formula & symmetry & theory & remark & maximum on-site magnetic moment [μB] & saturation magnetisation μ_0M_s [T] & absolute spin polarisation at the Fermi level [%] & energy by which FM order is favored over the best competing order [meV per magnetic atom] \\
\hline
Y5Sn3 & P63/mcm, hexagonal & r2SCAN meta-GGA & the magnetic order is undecided & 0.04 & 0.02 & 1 & 0.0 \\